First-principles data

Q: What does r²SCAN give for Y4Co2InGe4 (C2/m)?
A: The mean Bader charge (Y) is 1.59 e, the mean Bader charge (Co) is -0.46 e, the mean Bader charge (In) is -0.66 e and the mean Bader charge (Ge) is -1.20 e.

Q: What does r2SCAN + SOC give for SrCdB₂O₅ (C2/c)?
A: The valence spin splitting is 0.00 meV, the valence spin splitting coefficient α is 0.00 eV Å, the conduction spin splitting is 0.00 meV and the conduction spin splitting coefficient α is 0.00 eV Å.

Task: estimate the r²SCAN result for Sc₄Ni₂RhIn (R3̄m).
Answer: colour CIELAB (L*) 70, colour CIELAB (a*) 2, colour CIELAB (b*) 2 and colour CIELAB (C*) 3

Task: estimate the r²SCAN result for Mg₄Pt₁₅In (P4/mmm).
Answer: mean Bader charge (Mg) 1.66 e, mean Bader charge (Pt) -0.52 e and mean Bader charge (In) 1.14 e